Relaxed structures from a DFT study of interstitial H in GeO2 (P3121)

They can include metastable forms, forms that only their symmetry keeps from distorting, and reference structures, such as a clean host or a free molecule. Many lattices were held, and may come from another functional. Learned potentials proposed many of the starting structures, and made any amorphous part.

A supercell with the defect (24 Ge, 1 H and 48 O atoms, charge +1), relaxed in r2SCAN:
73
Lattice="0 -8.6383 -5.6746 0 8.6383 -5.6746 9.9746 0 5.6746" pbc="T T T"
Ge 2.241 0.003 -9.424
O 1.258 -1.366 -8.975
O 0.739 -3.903 -8.013
O 3.22 0.404 -8.035
Ge 3.889 1.949 -7.565
Ge 1.363 -2.349 -7.52
O 3.032 -2.579 -7.064
O 5.543 1.68 -7.075
O 0.544 1.808 -7.048
O 5.526 -1.7 -6.158
O 0.519 -1.648 -6.164
O 3.076 2.633 -6.167
O 0.523 6.932 -6.18
Ge 1.367 -6.271 -5.667
Ge 3.869 -1.935 -5.662
Ge 6.413 2.331 -5.706
Ge 1.42 2.401 -5.66
O 0.753 -4.719 -5.163
O 3.255 -0.382 -5.154
O 5.786 3.895 -5.183
O 8.222 -0.404 -5.146
O 0.996 4.003 -5.033
H 2.723 4.929 -4.641
O 3.582 5.402 -4.48
O 1.203 -7.351 -4.294
O 3.696 -3.001 -4.282
O 8.707 -3.045 -4.317
O 1.231 1.334 -4.287
O 6.233 1.328 -4.282
Ge 4.727 -4.326 -3.804
Ge 2.24 0.002 -3.783
Ge 4.823 4.178 -3.777
Ge 7.246 0.006 -3.749
O 3.706 -5.643 -3.281
O 1.164 -1.29 -3.311
O 3.709 2.957 -3.265
O 8.67 2.996 -3.297
O 6.185 -1.283 -3.231
O 0.692 -3.92 -2.393
O 5.737 -3.943 -2.418
O 3.224 0.354 -2.364
O 8.265 0.401 -2.378
O 5.681 4.775 -2.411
Ge 1.292 -2.355 -1.937
Ge 6.376 -2.407 -1.905
Ge 3.859 1.898 -1.854
Ge 8.855 1.97 -1.887
Ge 6.352 6.314 -1.89
O 2.962 -2.608 -1.439
O 8.026 -2.613 -1.395
O 0.564 1.692 -1.396
O 5.529 1.703 -1.39
O 8.004 6.047 -1.402
O 8.049 -6.023 -0.549
O 5.514 -1.818 -0.472
O 3.032 2.589 -0.48
O 8.015 2.649 -0.509
Ge 3.83 -1.897 -0.127
Ge 8.839 -1.928 0.003
Ge 6.365 2.391 -0.002
Ge 8.839 6.694 0
O 8.179 -0.389 0.485
O 5.711 3.938 0.471
O 3.305 -0.421 0.579
O 8.677 -3.002 1.376
O 6.2 1.349 1.396
Ge 9.699 -4.326 1.874
Ge 7.217 0.019 1.889
Ge 9.773 4.335 1.916
O 8.775 2.973 2.341
O 6.16 -1.284 2.393
O 8.237 0.386 3.266
Ge 8.894 1.93 3.747

A supercell with the defect (24 Ge, 1 H and 48 O atoms, charge +1), relaxed in HSE06:
73
Lattice="0 -8.6383 -5.6746 0 8.6383 -5.6746 9.9746 0 5.6746" pbc="T T T"
Ge 2.243 -0.003 -9.424
O 1.268 -1.356 -8.954
O 3.214 0.424 -8.052
O 0.734 -3.884 -8.025
Ge 3.88 1.952 -7.568
Ge 1.354 -2.346 -7.517
O 5.518 1.687 -7.061
O 3.006 -2.575 -7.043
O 0.521 1.821 -7.03
O 0.496 -1.662 -6.177
O 5.501 -1.713 -6.175
O 3.053 2.62 -6.184
O 0.498 6.914 -6.201
Ge 1.358 -6.287 -5.672
Ge 3.862 -1.947 -5.66
Ge 6.406 2.319 -5.71
Ge 1.414 2.394 -5.66
O 0.747 -4.752 -5.151
O 5.787 3.867 -5.166
O 3.253 -0.409 -5.138
O 8.223 -0.439 -5.131
O 1.001 3.979 -5.016
H 2.736 4.907 -4.648
O 3.591 5.378 -4.497
O 1.22 -7.372 -4.316
O 8.726 -3.068 -4.338
O 3.715 -3.017 -4.296
O 1.248 1.318 -4.306
O 6.257 1.309 -4.302
Ge 4.737 -4.328 -3.802
Ge 2.246 0.001 -3.785
Ge 7.259 0.001 -3.751
Ge 4.829 4.174 -3.777
O 3.727 -5.633 -3.266
O 1.181 -1.28 -3.297
O 3.727 2.964 -3.253
O 8.685 3.008 -3.278
O 6.206 -1.271 -3.21
O 0.698 -3.901 -2.416
O 5.741 -3.922 -2.434
O 3.221 0.374 -2.381
O 8.271 0.419 -2.396
O 5.672 4.798 -2.429
Ge 1.289 -2.35 -1.941
Ge 6.372 -2.402 -1.902
Ge 3.851 1.904 -1.857
Ge 8.849 1.974 -1.886
Ge 6.342 6.318 -1.889
O 2.943 -2.595 -1.425
O 8.005 -2.608 -1.378
O 0.538 1.693 -1.383
O 5.505 1.712 -1.378
O 7.977 6.048 -1.387
O 8.025 -6.038 -0.571
O 5.493 -1.836 -0.484
O 3.006 2.575 -0.5
O 7.989 2.629 -0.524
Ge 3.824 -1.912 -0.124
Ge 8.832 -1.94 0.004
Ge 6.354 2.379 -0.003
Ge 8.832 6.676 -0.003
O 8.176 -0.416 0.499
O 5.712 3.912 0.488
O 3.302 -0.458 0.6
O 8.696 -3.019 1.36
O 6.211 1.329 1.375
Ge 9.706 -4.332 1.872
Ge 7.219 0.014 1.884
Ge 9.782 4.329 1.916
O 6.176 -1.277 2.407
O 8.795 2.977 2.353
O 8.231 0.403 3.246
Ge 8.886 1.93 3.744

A supercell with the defect (24 Ge, 1 H and 48 O atoms, charge +1), relaxed in PBEsol:
73
Lattice="0 -8.6383 -5.6746 0 8.6383 -5.6746 9.9746 0 5.6746" pbc="T T T"
Ge 2.238 0.002 -9.424
O 1.241 -1.365 -8.976
O 0.729 -3.897 -7.976
O 3.22 0.396 -8.027
Ge 3.901 1.946 -7.572
Ge 1.36 -2.332 -7.506
O 3.037 -2.572 -7.066
O 5.561 1.665 -7.086
O 0.561 1.842 -7.052
O 3.106 2.636 -6.159
O 0.526 6.942 -6.179
O 5.538 -1.698 -6.144
O 0.52 -1.62 -6.147
Ge 1.37 -6.27 -5.664
Ge 3.873 -1.932 -5.655
Ge 6.42 2.331 -5.709
Ge 1.445 2.411 -5.654
O 0.763 -4.705 -5.168
O 3.266 -0.366 -5.156
O 8.222 -0.401 -5.154
O 5.784 3.9 -5.191
O 1.08 4.033 -4.999
H 2.656 4.865 -4.672
O 3.528 5.367 -4.488
O 1.192 -7.348 -4.284
O 8.709 -3.057 -4.326
O 3.691 -2.995 -4.269
O 1.227 1.34 -4.283
O 6.242 1.337 -4.272
Ge 4.735 -4.322 -3.804
Ge 2.244 0.006 -3.782
Ge 4.802 4.169 -3.787
Ge 7.259 0.008 -3.742
O 3.707 -5.646 -3.292
O 1.151 -1.287 -3.33
O 3.699 2.93 -3.275
O 8.663 2.993 -3.311
O 6.175 -1.272 -3.223
O 5.748 -3.951 -2.411
O 0.68 -3.922 -2.382
O 8.289 0.395 -2.369
O 5.651 4.776 -2.41
O 3.218 0.338 -2.345
Ge 6.367 -2.401 -1.894
Ge 1.286 -2.346 -1.946
Ge 8.861 1.981 -1.886
Ge 6.341 6.314 -1.895
Ge 3.861 1.89 -1.846
O 2.963 -2.613 -1.464
O 8.029 -2.607 -1.402
O 0.578 1.691 -1.404
O 5.54 1.692 -1.395
O 8.003 6.039 -1.419
O 8.059 -5.999 -0.555
O 3.044 2.591 -0.464
O 8.022 2.662 -0.503
O 5.503 -1.833 -0.447
Ge 3.808 -1.922 -0.12
Ge 8.832 -1.918 0.005
Ge 6.365 2.395 -0.002
Ge 8.834 6.69 -0.01
O 8.167 -0.371 0.476
O 5.714 3.954 0.457
O 3.303 -0.426 0.576
O 8.666 -2.995 1.382
O 6.195 1.369 1.413
Ge 9.697 -4.323 1.87
Ge 7.214 0.029 1.894
Ge 9.802 4.349 1.923
O 8.803 2.969 2.314
O 6.145 -1.274 2.389
O 8.244 0.386 3.273
Ge 8.903 1.94 3.74

A supercell with the defect (24 Ge, 1 H and 48 O atoms, charge +1), relaxed in RPBE:
73
Lattice="0 -8.6383 -5.6746 0 8.6383 -5.6746 9.9746 0 5.6746" pbc="T T T"
Ge 2.222 0.013 -9.425
O 1.225 -1.376 -8.998
O 0.748 -3.936 -7.992
O 3.224 0.373 -8.018
Ge 3.893 1.945 -7.566
Ge 1.374 -2.355 -7.52
O 3.068 -2.597 -7.087
O 0.58 1.779 -7.075
O 0.559 6.967 -6.159
O 5.562 -1.666 -6.137
O 0.553 -1.613 -6.148
O 3.105 2.658 -6.145
Ge 1.37 -6.252 -5.668
Ge 3.881 -1.918 -5.663
Ge 6.419 2.348 -5.708
Ge 1.425 2.413 -5.661
O 0.766 -4.67 -5.178
O 8.236 -0.353 -5.171
O 3.271 -0.337 -5.172
O 5.799 3.942 -5.196
O 0.993 4.042 -5.056
H 2.719 4.958 -4.634
O 3.567 5.446 -4.436
O 1.155 -7.333 -4.276
O 3.664 -2.982 -4.264
O 8.668 -3.021 -4.295
O 1.194 1.347 -4.269
O 6.196 1.346 -4.265
Ge 4.72 -4.318 -3.799
Ge 2.234 0.008 -3.783
Ge 7.239 0.014 -3.753
Ge 4.825 4.18 -3.766
O 3.667 -5.643 -3.297
O 1.137 -1.3 -3.329
O 6.156 -1.292 -3.256
O 3.682 2.95 -3.278
O 8.635 2.993 -3.314
O 0.703 -3.952 -2.366
O 5.746 -3.974 -2.39
O 8.278 0.368 -2.361
O 5.705 4.731 -2.372
O 3.236 0.321 -2.342
Ge 1.306 -2.36 -1.932
Ge 6.389 -2.409 -1.906
Ge 8.865 1.964 -1.887
Ge 6.365 6.308 -1.887
Ge 3.869 1.893 -1.846
O 5.571 -6.977 -1.422
O 2.999 -2.632 -1.449
O 8.061 -2.634 -1.413
O 0.593 1.675 -1.417
O 5.563 1.683 -1.405
O 8.041 6.03 -1.421
O 8.079 -5.992 -0.53
O 5.549 -1.769 -0.455
O 3.059 2.623 -0.458
O 8.052 2.68 -0.487
Ge 3.844 -1.862 -0.13
Ge 8.85 -1.91 0.003
Ge 6.378 2.409 0.002
Ge 8.851 6.715 0.002
O 8.191 -0.343 0.464
O 5.729 3.983 0.461
O 3.315 -0.358 0.557
O 8.645 -2.98 1.398
O 6.164 1.364 1.415
Ge 9.69 -4.318 1.878
Ge 7.203 0.02 1.887
Ge 9.758 4.343 1.917
O 8.732 2.972 2.324
O 6.124 -1.3 2.371
O 8.242 0.351 3.284
Ge 8.898 1.923 3.745
